First-principles data

Crystal & Space group & Method & Average volume per atom [Å^3/atom] \\
\hline
Au$_8$Sn & I4/mmm, tetragonal & r²SCAN & 18.1 \\